Simulation summary

Task: estimate the r²SCAN result for trigonal potassium hexacyanoplatinate (No. 162).
Answer: root-mean-square displacement of K along one axis at 0 K 0.070 angstrom, root-mean-square displacement of Pt along one axis at 0 K 0.041 angstrom, root-mean-square displacement of C along one axis at 0 K 0.072 angstrom and root-mean-square displacement of N along one axis at 0 K 0.091 angstrom

Q: What does r²SCAN give for In3Si23 (Pm-3n) (remark: has imaginary modes; without LO-TO splitting)?
A: The ω_max(Γ) is 477 cm-1.

Q: What does r²SCAN give for TiTa(PO4)3 (R3c)?
A: The ε_s is 11.5.

Q: What does r2SCAN+rVV10 give for cubic caesium potassium antimonide?
A: The average on-site force constant of Cs is 20 N/m, the average on-site force constant of K is 25 N/m and the average on-site force constant of Sb is 37 N/m.

Task: estimate the r2SCAN+rVV10 result for orthorhombic BaSm2S4 (No. 62) (at 600 kelvin).
Answer: phonon thermal conductivity 1.5 W/(m·K), isotope-pure lattice thermal conductivity (LTC) 1.5 W/(m·K), lattice contribution to the thermal conductivity with 100 nm grains 1.2 W/(m·K), phonon thermal diffusivity D_ph 0.94 mm²/s, C_V per unit volume 1.54 MJ/(m³ K) and heat-capacity-weighted mean anharmonic linewidth relative to frequency (%) 4.2

Task: estimate the r2SCAN+U result for ilmenite-type NiMnO3 (R-3) (at 300 K).
Answer: cubic anharmonic force as a percentage of the harmonic force at classical thermal displacements 13, four-phonon scattering as a percentage of all scattering of heat-carrying phonons 3 and wave-like tunneling share of κ_L in percent 1

Q: What does r²SCAN give for tetragonal BaLa2PtO5 (No. 127) (at 300 kelvin)?
A: The cubic anharmonic force as a percentage of the harmonic force at classical thermal displacements is 16, the four-phonon scattering as a percentage of all scattering of heat-carrying phonons is 11 and the wave-like tunneling share of κ_L in percent is 17.

Task: estimate the r²SCAN result for trigonal CsCu3O2 (No. 164) (at 300 kelvin).
Answer: lattice contribution to the thermal conductivity parallel to a 1.6 W/(m·K), b-direction phonon thermal conductivity k_ph 1.6 W/(m·K) and c-axis lattice thermal conductivity 0.51 W/(m·K)

Task: estimate the r²SCAN result for Zn2GeSiP4 (I-4).
Answer: mean atomic volume 19.4 Å3/atom

Q: What does r²SCAN give for monoclinic SnV4O12 (No. 5)?
A: The average on-site force constant of Sn is 385 N/m, the average on-site force constant of V is 764 N/m and the average on-site force constant of O is 266 N/m.

Q: What does r2SCAN and r2SCAN+rVV10 give for tetragonal AgInSiSe4 (No. 82)?
A: The max. EO coefficient r_ij is 5.05 pm/V, the largest product of the cubed refractive index and the Pockels coefficient is 95.5 pm/V and the largest electro-optic n³r normalised to the permittivity along the field is 9.68 pm/V.

Task: estimate the r²SCAN result for L12 LaTl3 (No. 221).
Answer: highest phonon energy ħω_max 15 meV

Task: estimate the r²SCAN result for orthorhombic zirconium(IV) oxide (No. 62).
Answer: vibrational frequency with the highest IR intensity 306 cm-1, IR intensity of the most intense mode 1050 km/mol, combined IR intensity of all vibrational modes 3380 km/mol and wavenumber of the highest-lying longitudinal polar phonon 721 cm-1
In experiments on ZrO2 (fluorite, Fm-3m), the zone-centre LO phonon is 680 cm⁻¹.

Q: What does r²SCAN give for rock-salt thorium(IV) carbide?
A: The enthalpy of formation is -0.41 eV/atom.
As measured, it has a formation enthalpy of -29.6 kcal/mol (single crystal, 298 K).

Q: What does r2SCAN with spin–orbit coupling give for tetragonal Ca3ZnON2 (No. 123) (remark: The undoped crystal's own electrons and holes change the coefficient by 10 μV/K or more up to 10¹⁹ per cm³ at 900 K, and the second set's often at heavier doping and lower temperature too. Those values hang on the gap, and on giving electrons and holes the same relaxation time. r2SCAN usually makes a gap too narrow. HSE06 gives these bands a gap of 1.47 eV)?
A: The a-axis Seebeck coefficient α_a (undoped, T = 600 K) is 26 uV/K, the a-axis Seebeck coefficient α_a (undoped, T = 900 K) is 10 uV/K, the c-axis Seebeck coefficient α_c (undoped, T = 600 K) is -55 uV/K and the c-axis Seebeck coefficient α_c (undoped, T = 900 K) is -76 uV/K.

Task: estimate the HSE06 with spin–orbit coupling result for holes in iridarsenite (iridium diarsenide).
Answer: peak τ-scaled power factor σS²/τ at room temperature under the constraint abs(S) ≥ 100 μV K⁻¹ 26 ×10¹⁰ W/(m K² s)

Task: estimate the r2SCAN+rVV10 result for epsilon-molybdic anhydride (at 600 kelvin).
Answer: v_median of heat carriers along the axis of smallest κ 2.0 km/s and median τ_ph (heat carriers, lowest-κ direction) 4.6 ps

Task: estimate the r2SCAN+rVV10 result for tetragonal ZnMnGa4Se8 (No. 81) (at 300 kelvin).
Answer: wavenumber below which modes carry 50% of the heat in a polycrystal with 100 nm grains 47 cm-1 and wavenumber below which modes carry 90% of the heat in a polycrystal with 100 nm grains 89 cm-1

Q: What does r2SCAN with spin–orbit coupling give for Hf3ZrS8 (R-3m) (remark: The undoped crystal's own electrons and holes change the coefficient by 10 μV/K or more up to 10¹⁸ per cm³ at 900 K, and the second set's often at heavier doping and lower temperature too. Those values hang on the gap, and on giving electrons and holes the same relaxation time. r2SCAN usually makes a gap too narrow. HSE06 gives these bands a gap of 1.69 eV)?
A: The n_i(600 K) is 1.7e+15 per cm³ and the n_i(900 K) is 1.5e+17 per cm³.

Q: What does r²SCAN give for rhombohedral Cs4KLiGa2F12 (No. 166) (at 300 kelvin)?
A: The a-axis lattice thermal conductivity of a single 100 nm grain is 0.74 W/(m·K), the b-axis κ_ph within one 100 nm crystallite is 0.74 W/(m·K) and the lattice thermal conductivity along the c axis within a single 100 nm grain is 0.69 W/(m·K).

Task: estimate the HSE result for the Ge 3d5/2 core level of monoclinic Al2Ge2O7 (No. 15).
Answer: VBM-referenced binding energy (BE) 28.55 eV

Task: estimate the r²SCAN result for La3TaO7 (P-1).
Answer: vibrational frequency with the highest IR intensity 201 cm-1, IR intensity of the most intense mode 1862 km/mol, combined IR intensity of all vibrational modes 13249 km/mol and wavenumber of the highest-lying longitudinal polar phonon 670 cm-1

Q: What does r2SCAN with spin–orbit coupling give for electrons in orthorhombic barium perchlorate (No. 70)?
A: The Seebeck coefficient α for a doping density of 1e+18/cm³ at 900 K is -747 uV/K, the Seebeck coefficient α for a doping density of 1e+19/cm³ at 900 K is -549 uV/K, the Seebeck coefficient α for a doping density of 1e+20/cm³ at 900 K is -357 uV/K and the Seebeck coefficient α for a doping density of 1e+21/cm³ at 900 K is -189 uV/K.

Task: estimate the HSE06 with spin–orbit coupling result for electrons in Rb3Au3Sb2 (R-3m).
Answer: Seebeck coefficient α for a doping density of 1e+18/cm³ at room temperature -372 uV/K, Seebeck coefficient α for a doping density of 1e+19/cm³ at room temperature -185 uV/K, Seebeck coefficient α for a doping density of 1e+20/cm³ at room temperature -73 uV/K and Seebeck coefficient α for a doping density of 1e+21/cm³ at room temperature -38 uV/K